Calculated properties

DFT-PBEsol gives LaLuCO (R3m) a theoretical band gap of 0.00 eV.